Computed values

| formula | symmetry | system | theory | result |
|---|---|---|---|---|
| tetragonal Ag2MgSiTe4 | I-42m, no. 121 | - | r2SCAN meta-GGA | heat of formation -0.3 eV/atom |
| monoclinic Br4Li2Sr(40-1) surface | C2/m, no. 12 | - | r2SCAN+rVV10 | surface energy σ 0.3 J/m^2 |
| rhombohedral F6GaMo | R-3, no. 148 | - | HSE06 with independent particles | Abbe number νd calculated with HSE06 bands 74.8; HSE06 high-frequency dielectric constant in the independent-particle approximation 2.32; α_HSE06(193 nm) 0.293 per μm |
| Rb2PtSb | Cmcm | (100) surface | r2SCAN+rVV10 | electron work function 1.2 eV |